Computed values

Formula	System	Functional	Remark	Result
(001) face of silicon (2×1 structure, rest of the surface covered with H)	band of the Ge-Si stretch of SiH2 bonded to C and Ge (one mode per cell) at the reacting site after the step SiH3CH3(g) → SiH2CH3* + H* (at the two atoms of one dimer (bare Ge and bare Ge)), supercell cross-section 2.4 nm²	r2SCAN+rVV10	not checked against measurements; this method's intensities are noisy on Si and Ge, and weak ones by twofold or more; the product may have lower forms	infrared intensity (per cell, field normal to the surface) 0.0 km/mol
acetic acid adsorbed on β-Si3N4(0001) with 6.0 F and 6.0 NH per nm²	0.67 intact molecules per nm²	RPA@PBEsol//r2SCAN+rVV10	not checked against measurements	adsorption energy (negative if bound) -0.51 eV
MoBr3···HBr product complex formed by gas-phase abstraction from MoBr4 by atomic hydrogen	quartet spin state	ωB97X-D3(BJ)	-	Mo-Br distance (bond that the reaction breaks) 2.74 Å; Mo-Br Mayer bond order (bond that the reaction breaks) 0.39; H-Br distance (bond that the reaction forms) 1.43 Å; H-Br Mayer bond order (bond that the reaction forms) 0.94
single Cu adatom on 0.25 ML S/Cu(100)	-	transition-state theory on r2SCAN+rVV10	not checked against measurements; the added element's arrangement is assumed	rate per path of hopping in the easiest direction (25 °C) 0.11 s⁻¹; rate per path of hopping in the easiest direction (100 °C) 63 s⁻¹; rate per path of hopping in the easiest direction (250 °C) 84000 s⁻¹; rate per path of hopping in the easiest direction (400 °C) 4.5e+06 s⁻¹